DFT results

At the DFT-PBEsol level, boundary diffusion of Ru along the Σ5 (001) TGB in face-centered cubic Rh (remark: the same calculation in r2SCAN missed its lab check; may depend on the cell's width) shows a diffusion activation energy along [310], including any defect formation of 2.41 eV.
At the DFT-PBEsol level, intergranular diffusion of Ti along the Σ13 (510)[001] symmetric tilt grain boundary of bcc Mo (remark: the same calculation in r2SCAN missed its lab check) shows a diffusion activation energy along [001], including any defect formation of 2.89 eV, a diffusion activation energy along [1-50], including any defect formation of 4.52 eV, an activation energy difference relative to bulk diffusion, along the easiest direction of -1.49 eV and an activation enthalpy of s·δ·D_gb relative to volume diffusion, lowest-energy direction of -1.56 eV.
At the RPBE level, S diffusion along the [1-100] symmetric tilt boundary with a (11-24) boundary plane in hcp Ru (remark: the same calculation in r2SCAN missed its lab check) shows a diffusion activation energy along [1-100], including any defect formation of 1.89 eV and a diffusion activation energy along [22-4-3], including any defect formation of 1.83 eV.
According to DFT-r2SCAN, boundary diffusion of N along the Σ5 (001) TGB in face-centered cubic Ir (remark: this method missed its lab check) has a diffusion activation energy along [310], including any defect formation of 1.78 eV, a diffusion activation energy along [-130], including any defect formation of 1.78 eV, an activation energy difference relative to bulk diffusion, along the easiest direction of -0.48 eV and an activation enthalpy of s·δ·D_gb relative to volume diffusion, lowest-energy direction of -2.05 eV.